r2SCAN gives the (110) face of Zr4Al (I4/m, no. 87) (14.9 Å film) an electron work function of 3.35 eV.
r2SCAN gives the (100) face of SrPdAuAs2 (P4/nmm, no. 129) (8.9 Å film) an electron work function of 4.04 eV.
r2SCAN+rVV10 gives the (010) face of Sr3Cu2Ge3 (Cmcm, no. 63) (11.4 Å film) an electron work function of 3.17 eV.
PBEsol predicts that a neutral Se-on-Sn antisite in a sheet of MnSnSe4 (36-atom cell) has an electron work function of 5.48 eV.
PBEsol gives the (110) face of half-Heusler HfPtPb (6.8 Å film) an electron work function of 4.47 eV.
HISS predicts that the (010) face of Ba2Mg2Ga (C2/c, no. 15) (11.1 Å film) has an electron work function of 2.97 eV.
HSE06 predicts that the (100) surface of LaIrSbO (P4/nmm) (10.5 Å film) (remark: doubtful) has an electron work function of 3.59 eV.
PBEsol gives a neutral Ti antisite on the Hf site in a sheet of HfTiSSe3 (36-atom cell) an electron work function of 5.39 eV.
PBEsol gives a film with its surfaces parallel to the (11-20) planes of LaAg2Zn (about 11 Å thick (on the ordered crystal's own axes), with Au for the outermost Ag) an electron work function of 3.70 eV.
HISS gives the (10-10) face of La3NiSn (P63/mmc, no. 194) (6.4 Å film) an electron work function of 3.14 eV.
r2SCAN predicts that the (110) face of NbPdGa (I4mm, no. 107) (10.2 Å film) has an electron work function of 4.26 eV.
HSE06 gives the (010) face of HfTiMo2N4 (C2/m, no. 12) (7.2 Å film) an electron work function of 3.21 eV.
r2SCAN gives the (010) surface of Pd4Ni2Ge2Si (Amm2) (21.7 Å film) an electron work function of 4.64 eV.
HSE06 gives the (110) face of Ti5Ru4Al (P4/mmm, no. 123) (6.5 Å film) an electron work function of 4.63 eV.
r2SCAN gives the (110) face of Ta8Ru (I4/mmm, no. 139) (20.7 Å film) an electron work function of 4.88 eV.
HSE06 predicts that the (101) surface of Ca4SnP (P4/mmm) (8.2 Å film) has an electron work function of 1.92 eV.